[transition-state theory on r2SCAN+rVV10] silicon-rich hydrogenated amorphous silicon nitride (SiN:H) with 13% H (modelled as Si52N56H16), reaction Si-H + HF → Si-F + H2 of one molecule with one Si-H bond, at one 1.48 Å bond picked as typical, with the attacked Si bonded to 1 H and 3 N, and the leaving H to 1 Si (remark: not checked against measurements; the glass is a bond-switching model; no tunnelling or back reaction): base-10 logarithm of the ZPE-inclusive rate prefactor in s⁻¹ at 900 °C = 12.6
[r²SCAN] C54 TiSi2(001) with 8.3 C atoms per nm², deposited at random and annealed, mean of 2 samples, 157 Å² surface cell, with a the shortest axis and c the longest (remark: not checked against measurements; the bare face reconstructs in this cell): k∥-conserving fraction of electron reflection = 0.27, interband reflection fraction for electrons = 0.56
[harmonic transition-state theory on optB88-vdW//rev-vdW-DF2] dissociation step *Ni(CO)₂ → *Ni(CO) + *CO on the (111) facet of Ni (remark: the same calculation in rev-vdW-DF2 missed its lab check on barriers): log10 of the rate constant of the forward reaction in s⁻¹ at 200 °C = 10.5, log10 of the rate constant of the forward reaction in s⁻¹ at 300 °C = 10.8, log10 of the rate constant of the forward reaction in s⁻¹ at 400 °C = 11.1, log10 k_b (s⁻¹ per site, unit coverages) at 300 °C = 11.2
[HSE06] HfSiO4 (space group I41/amd), N on O's site, charge +3, spin 1, about C1 symmetry, nucleus: O with 1 Si at 1.63 Å and 2 Hf at 2.10 to 2.34 Å, 2.69 Å from the atom with the most spin (remark: this charge is never the stable one; a lower, rearranged state exists): spin-up minus spin-down p occupation in the atom's PAW sphere = 0.019 electrons
[RPBE//rev-vdW-DF2] reaction Mo((CH3)3CN)* → Mo(CH3C(CH2)(CH3)N)* + H* on Mo(110) (remark: this method puts whole depositions too far uphill; a bond is so stretched that an adsorbate may be little more than its pieces; a ligand is bound by another atom than usual): Δ_rE for separately adsorbed species = 0.05 eV
[CCSD(T)//ωB97X-D3(BJ)] dissociation of AlH(PH₃) into Al(PH₃) and H in the gas phase (remark: not checked against measurements): energy required to break the bond at T = 0 K = 3.01 eV
[B3LYP-D4/C-PCM with no outer waters] aqueous [MoO3(C6H4O2)]²⁻, distorted trigonal bipyramidal, singlet, ligand bound by 2 phenolic O; ligand, in any protonation state: catecholate: zero point energy E_ZP = 250.1 kJ/mol, coordination number of Mo = 5
[r2SCAN+rVV10] adsorbate-free Ir (111) facet, surface Ir atom (bonded to 9 Ir, and to N of the adsorbate; 0.1 Å above the adsorbate-free surface's top heavy atom; one of 2 alike) beside the adsorbed product of the step Hf(NMe2)4 → Hf(NMe2)3* + NMe2*, at a coverage of 0.98/nm² (remark: the product may have lower forms): minimum Ir–Ir bond length = 2.63 Å, largest bonded Ir–Ir distance = 2.80 Å, distance from surface Ir to the bonded N atom of the adsorbate = 2.22 Å
[PBEsol on r2SCAN geometries] amorphous HfO2 between TaN(001) electrodes, model's 36 O atoms bonded to four Hf in the amorphous HfO2 in a stack (remark: atoms' shifts narrowly missed their lab check; one small model of the interface; the shift's zero is unsure by a few tenths of an eV): mean O 1s binding energy shift in the initial-state approximation, relative to the average binding energy in amorphous HfO₂ at 3–5.5 Å from the metal = 0.18 eV, minimum initial-state ΔE_B(O 1s) relative to the mean E_B at 3–5.5 Å from the metal in amorphous HfO₂ = -0.25 eV, highest O 1s binding energy shift without final-state screening, with zero at the mean line in amorphous HfO₂ at a distance of 3 to 5.5 Å from the metal = 0.62 eV
[r²SCAN] amorphous In-Ga-Zn oxide (In:Ga:Zn = 1:3:6), O atom (bonded to 2 In and 1 Zn; 3.19 Å from the defect) at interstitial H (charge +1; as a hydroxyl; nearest metals Ga at 2.4 Å, In at 2.6 Å, In at 2.6 Å, Zn at 2.7 Å and Zn at 2.9 Å) (remark: not checked against measurements; a learned potential made the glass; without the cell's charged background, about 0.2 eV higher per unit of positive charge; with the core hole its sign may differ): O 1s BE shift (initial state only) vs. mean O BE of the defect-free film = -0.36 eV, ΔE_B(O 1s, initial state) with respect to the same site in the defect-free cell = 0.08 eV
[HSE06 on r2SCAN geometries] amorphous oxide of Ga and Zn in the atomic ratio 1:2, Ga atom (bonded to 5 O; 3.84 Å from the defect) at interstitial H (charge +1; as a hydroxyl; nearest metals Ga at 2.4 Å, Zn at 2.5 Å, Zn at 2.5 Å, Zn at 2.6 Å and Zn at 2.8 Å) (remark: such values missed their lab check; a learned potential made the glass; includes a lasting rearrangement of the glass; the sign means little, as η is near 1): NQCC C_Q for Ga-71 = 28.0 MHz
[optB88-vdW//r2SCAN+rVV10] hydroxylated m-ZrO₂(1̄11) with 4.5 × 10¹⁴ bridging OH/cm², reaction C4H10O3P* + H2O → BuPO3H2 + OH* at a full inhibitor layer of butylphosphonic acid (bound by BuPO3H2 + OH* → PC4H10O3* + H2O; 4.5 per nm²), supercell area of 1.33 nm² (remark: r2SCAN+rVV10 missed its lab check on layers' densities and losses; other bonds change too; the reference surface relaxed to a lower form): overall reaction energy, separated reactants to separated products = 1.95 eV, energy required to desorb the gaseous product = 1.62 eV
[r2SCAN-D4//ωB97X-D3(BJ)] gas-phase dissociation MgH(NEtMe) → MgH + NEtMe (remark: not checked against measurements): energy required to break the bond at T = 0 K = 2.71 eV
[scalar-relativistic PBE0] vanadium–tungsten neutral-atom pair in isolation, lowest electronic state found, classical scattering, repulsive part of the potential, vs. center-of-mass energy (remark: not checked against measurements): momentum-transfer cross section at 100 eV = 3.82 Å², momentum-transfer cross section at 300 eV = 2.55 Å², momentum-transfer cross section at 1000 eV = 1.49 Å², momentum-transfer cross section at 3000 eV = 0.811 Å²
[PBE0-D3(BJ)//ωB97X-D3(BJ)] pre-reactive complex for HfI₄ + SiF(OH)(OSiH₃)₂ → Hf(OSiF(OSiH₃)₂)I3 + HI (gas phase), singlet; second reactant: a molecular model of a silanol beside a fluoride; surface modeled: silica (remark: not checked against measurements): enthalpy change from the free reactants at 298 K = -64.7 kJ/mol
[transition-state theory on r2SCAN+rVV10 (no better than guessing on published processes)] clean TiN(100) vs. a-SiO₂ with 4.1 OH/nm², initial uptake of bis(tert-butylimido)bis(dimethylamido)molybdenum after the inhibitor bis(dimethylamino)dimethylsilane (100 Pa; a full layer wherever it stays), P_prec = 10 Pa (remark: this method missed its lab check on sticking probabilities; first steps on ideal surfaces, not a film's selectivity; one patch of a glass that a learned potential made; the slab has a lower form; this approach missed its lab check on selectivity; uptake on SiO2 is rough; uptake on TiN(100) may be too low): log10 of the uptake rate on TiN(100) over that on SiO₂ at 350 °C = 12.8
[ωB97M-V//r2SCAN+rVV10] bare hexagonal La2O3(0001), reaction LaCl3(PMe3)2* + 3 H* (on O) → La vacancy holding 3 H + LaCl3(PMe3)2(g) at a top La atom (originally bonded to 6 O), 1.20 nm² cell (remark: not checked against measurements; a state may be metastable; the last uptake includes an O atom's return to its site): desorption energy (E_des) of the etch product = 4.41 eV
[r2SCAN+rVV10] amorphous SiO₂ film surface with an areal OH density of 4.1/nm², full inhibitor layer of chlorotrimethylsilane (bound by SiMe3Cl + H* → SiC3H9* + HCl), 2.8 molecules per nm² in a 1.45 nm² surface cell (remark: this method missed its lab check on layers' densities and losses; one patch of a glass that a learned potential made; the slab has a lower form; this layer may not form): mean ΔE_r per molecule = -0.17 eV, energy change on re-adsorption of the most loosely bound inhibitor molecule = 0.05 eV
[r2SCAN+rVV10] CH3 adsorbed on Si(100)-(2×1), with one H on each dimer atom, coverage 0.85 per nm², intact (remark: at best metastable, as a reacted form is lower in r2SCAN+rVV10; a bond of the surface opens): E_vac(after adsorption) − E_vac(before adsorption) = -0.16 eV, absolute value of the Hirshfeld magnetic moment on the adsorbate = 0.06 μ_B
[a collision-limit estimate on PBE0-D3(BJ)] the gas-phase reaction HfMe → Hf + Me (remark: not checked against measurements; spin-orbit coupling is treated only roughly): common logarithm of an upper bound on the high-pressure-limit rate constant in s⁻¹ at 200 °C = -13.5, common logarithm of an upper bound on the high-pressure-limit rate constant in s⁻¹ at 300 °C = -8.5, common logarithm of an upper bound on the high-pressure-limit rate constant in s⁻¹ at 400 °C = -4.9
[rev-vdW-DF2] bond-breaking step that turns adsorbed CH₃C(CH₃)NH into adsorbed CH₃C(CH₃)N plus hydrogen adatom on Co/Si-terminated CoSi(100) (remark: this method missed its lab check): forward activation barrier from the adsorbed reactant = 1.10 eV, transition-state energy referenced to the vapor-phase reactant = -0.64 eV
[HISS] N occupying the oxygen site in amorphous 1:1:2 In-Ga-Zn oxide, on a threefold-coordinated O site with Ga (1.80, 1.88 Å) and Zn (1.96 Å) neighbors in the pristine host (remark: a learned potential made the glass; not checked against measurements, and a related check on crystals missed; one site in one model): ΔE_rxn of O vacancy filling (½N₂ reference, charge 0 → -1, E_F = E_C, negative when favored) = -1.07 eV, ΔE_rxn of O vacancy filling (½N₂ reference, charge +2 → -1, E_F = E_C, negative when favored) = -1.66 eV
[ωB97M-V//ωB97X-D3(BJ)] the gas-phase dissociative electron attachment e⁻ + MoO(Me-amd) → MoO⁻ + Me-amd, Me-amd: N,N'-dimethylacetamidinato (remark: not checked against measurements; a ground state's spin is unsure): thermochemical threshold at 0 K = 3.41 eV
[r2SCAN+rVV10//rev-vdW-DF2] reaction SiH4* + Br* → SiH3* + HBr* on Si-terminated ZrSi2(021) (axes c < a < b) (remark: not checked against measurements): Δ_rE for separately adsorbed species = 0.70 eV
[r²SCAN] cubic Li₂PdIn (space group F4̄3m) (remark: not checked against measurements): contribution of open sheets to the total Fermi surface area = 79 %, relative Fermi surface area of closed hole-like pockets = 21 %
[r²SCAN] amorphous oxide with a metal composition of In:Ga:Zn = 3:2:1, Zn atom (neighbours O at 1.94, 1.99, 2.03 and 2.03 Å; nearest metal Ga at 3.02 Å; 2.9 Å from the defect) at an O vacancy (charge +2; the missing O was bonded to 3 In and 1 Ga; nearest metals Ga at 2.1 Å, In at 2.3 Å, In at 2.4 Å, In at 2.8 Å and Zn at 2.9 Å) (remark: such values missed their lab check; a learned potential made the glass; includes a lasting rearrangement of the glass): ⁶⁷Zn C_Q = 21.2 MHz, EFG asymmetry parameter η = 0.63
[transition-state theory on HSE06-D3(BJ)//r2SCAN+rVV10] amorphous Al₂O₃ film surface with an areal OH density of 7.2/nm², bis(ethylbenzene)molybdenum adsorbed on a full inhibitor layer of aniline (bound by aniline + OH* → C6H6N* + H2O; 4.5 per nm²), less one molecule per cell,, 1.11 nm² supercell, gas pressure 10 Pa (remark: not checked against measurements; one patch of a glass that a learned potential made; the slab has a lower form; with estimated vibrations): log10 of the equilibrium fractional coverage of the molecular (non-dissociated) precursor state at 250 °C, ignoring its reactions = -6.0
[r²SCAN] amorphous In-Zn oxide (In:Zn = 1:1), O atom (bonded to 4 In; 3.42 Å from the defect) at interstitial H (charge -1; as a hydroxyl; nearest metals Zn at 2.7 Å, In at 2.7 Å, In at 2.8 Å, Zn at 2.8 Å and In at 3.0 Å) (remark: not checked against measurements; a learned potential made the glass; it may ionize in a larger cell; metals trap two of the electrons, and in HSE06 such forms are almost never as stable as charge +1; includes a lasting rearrangement of the glass; without the cell's charged background, about 0.2 eV higher per unit of positive charge; with the core hole its sign may differ): O 1s BE shift (initial state only) vs. mean O BE of the defect-free film = 0.22 eV, ΔE_B(O 1s, initial state) with respect to the same site in the defect-free cell = 0.00 eV
[DD-PBE0 on HSE06 geometries] Si2N2O (space group Cmc21), C on N's site next to a vacancy of N, charge -1, spin 1/2, about C1 symmetry, nucleus: Si with 1 O at 1.62 Å and 3 N at 1.70 to 1.72 Å, 2.95 Å from the atom with the most spin (remark: the isotropic part lacks core polarization): Si-29 contact hyperfine constant = -32.0 MHz, anisotropic part b of the silicon-29 hyperfine interaction (where A∥ = a + 2b) = -2.29 MHz
[r2SCAN-D4/SMD//B3LYP-D4] splitting of Zn(OH)(H₂O)₂-OZn(OH)(H₂O)₂ at the Zn-O linkage by aqueous H₂SO₄ etchant (cluster model for IGZO, ITO and other In, Ga, Zn or Sn oxides), 3 extra explicit H2O, [etchant] = 1 M (pre-associated), not the lowest path found, metal first coordinates the incoming group (remark: this method missed its lab check; the metal has fewer neighbors than in many solids, so may react far more easily than its film; the metal may hold too few waters; ωB97M-V's barriers on metals are below measured ones; forms with a further bridge, which can be much lower, were left out): Gibbs energy of activation at 25 °C taken as the largest increase from the reactants or any preceding minimum = 50.2 kJ/mol
[PBEsol with a finer k-mesh on r2SCAN+rVV10 geometries] a shorted capacitor of wurtzite Ga0.67Sc0.33N (0001) between N-ended WN(0001) electrodes, 8 cation planes thick, ordered alloy with zigzag chains of the rarer cation, NiAs-type WN strained to fit the film, abrupt single-domain model (remark: the same calculation in r2SCAN+rVV10 missed its lab check; an electrode reconstructed; includes any change in the interface's bonding): Φ_n(P away from electrode) − Φ_n(P toward electrode) = 0.45 eV
[rev-vdW-DF2] bond scission of adsorbed CHCHO that gives C₂H₂* and O* on cobalt (0001) (remark: not checked against measurements): Δ_rE for separately adsorbed species = -1.04 eV